First-principles data

B4CO4 (No. 82) | SCAN | hole effective mass mh* harmonically averaged over directions 1.666 m_0
ScSr2O3H (No. 107) | DFT (LDA) (remark: doubtful) | hole effective mass mh* harmonically averaged over directions 2.259 m_0